First-principles data

cubic perovskite CsYbF₃ [Pm3̄m, #221] | DFT-r2SCAN | interband ε2 (3 eV) 0.71 | interband ε2 (5 eV) 0.06
Ba2ZnF6 [P21/c] | r2SCAN shifted to the HSE06 gap | refractive index at long wavelengths 1.50 | electronic permittivity 2.25 | refractive index at 589 nm 1.51 | birefringence at long wavelengths 0.018 | birefringence at 589 nm 0.019 | Abbe number 93
La₄NiBr₅ [Immm, #71] | r2SCAN+rVV10 | nearest neighbours (La–Ni) 2.70 Å | nearest neighbours (La–Br) 3.05 Å
LuPdGe [Imm2] | DFT-r2SCAN | bulk modulus 120 GPa